First-principles data

Q: What does SevenNet-0 (machine-learned potential) give for Zr substituting for La (Zr_La) (next to 12 La) in La5Au (space group P4/mmm, #123) (on 1 of 20 sublattice sites)?
A: The ΔE_sub is 0.63 eV.